DFT results

Within GGA-PBE, Cu2BaS3 [Cmcm, #63] is found to have a volume of 21 Å³ per atom. Within LDA, Sn8SSe5Te2 [Pm, #6] (remark: doubtful) is found to have an electron effective mass of 0.20 electron masses. Within MACE-MPA-0 (machine-learned potential), CoFe4O5 [I4/mmm, #139] is found to have a volume of 11 Å³ per atom. Within PBE0@PBE, KZnLaH6 [P3m1] (+1.5% shear strain between [0001] and [1-100]) is found to have a calculated band gap of 3.5 eV. Within GGA-PBEsol, ordered Hf0.25Zr0.75S2 [P4/mmm, #123] is found to have a volume of 20 Å³ per atom. PbAg2GeO4 [P-3m1, #164] was studied in LDA, where its density of states within about 0.2 eV of the Fermi level equals 0.372 states/eV per atom, its shear modulus (Hill average) equals 24.83 GPa, its Young's modulus (Hill average) equals 69.20 GPa, its elastic constant C11 equals 125.2 GPa, its elastic constant C12 equals 60.44 GPa and its elastic constant C13 equals 107.0 GPa. Cd2KRbF6 [Fm-3m, #225] (in the RbKZn2F6 lattice) was studied in HSE06@PBE, where its calculated smallest direct gap equals 5.095 eV. Within PBE+D3, ordered AlP0.75As0.25 [Cm, #8] (+3.6% isotropic strain within the (001) plane) is found to have a calculated smallest direct gap of 1.447 eV. V5CrO9F3 [Amm2] was studied in PBE+U, where its volume equals 11 Å³ per atom. Within GGA-PBEsol, K2TaNbO6 [C2] is found to have a calculated band gap of 3.8 eV. Experimentally, KTa0.5Nb0.5O3 (alloy) has a band gap of 3.6 eV. Within MS2, ordered Al1.5Ga0.5O3 [R3, #146] (+2% isotropic strain within the (0001) plane) is found to have a hole mass (harmonic mean over directions) of 0.957 m_e. Within GGA-PBE, Mo2W3HfN6 [C2/m, #12] (at 6 gigapascals) is found to have a lattice constant a of 14.85 Å, a lattice constant b of 2.881 Å, a lattice constant c of 5.763 Å, a density of 13.55 g/cm³, a mean distance to the nearest neighbour of 2.175 Å and a shortest distance from Mo to its first shell of neighbours of 2.163 Å. Within GGA-PBEsol, CoCdF4 [Cmmm, #65] ([001]–[100] shear strain: +1.5%) is found to have a magnetic moment of 0.5 μB per atom. Al2InN3 [P63mc, #186] was studied in GGA-PBEsol, where its volume equals 12 Å³ per atom. Sc2AlN3 [Immm] (-1.5% biaxial strain in the (001) plane) was studied in GGA-PBEsol (remark: doubtful: the gap is so narrow that the bands may be inverted), where its hole mass (harmonic mean over directions) equals 0.392 m_e. L10 PtFe (+0.8% isotropic strain within the (001) plane) was studied in SevenNet-0 (machine-learned potential) (remark: without LO-TO splitting), where its highest zone-center phonon equals 142 cm⁻¹. Within RPBE, a sheet of InGaS2 (-0.5% biaxial strain in its plane) (remark: doubtful) is found to have an electron affinity of 4.6 eV. Within MACE-MPA-0 (machine-learned potential), PdZrHfP [P21/m, #11] (remark: without LO-TO splitting) is found to have a highest zone-center phonon of 283 cm⁻¹. Ta2ZnGe [Pmmm] was studied in GGA-PBE, where its density of states within about 0.2 eV of the Fermi level equals 0.478 states/eV per atom and its mean Fermi velocity equals 5.096 10⁵ m/s. LiCdPO4 [Pnma] (-2.25% uniaxial strain along [100], other dimensions held) was studied in GGA-PBE, where its calculated band gap equals 3.5 eV. Within r²SCAN, Bi2Cs [Fd-3m, #227] (remark: doubtful: the k-mesh, or the interpolation on it, may be too coarse) is found to have a density of states within about 0.2 eV of the Fermi level of 0.682 states/eV per atom. Within MACE-MPA-0 (machine-learned potential), Sn3SiO8 [Cmmm] (+2% biaxial strain in the (100) plane) is found to have an energy relative to the unstrained cell of 12.15 meV/atom and a mean in-plane stress, positive in tension of 8.308 GPa. Within vdW-DF, GaIn2AlO6 [R3, #146] is found to have a volume of 12 Å³ per atom. Within LDA, AlNbTiC [P-3m1, #164] is found to have a density of states within about 0.2 eV of the Fermi level of 0.299 states/eV per atom.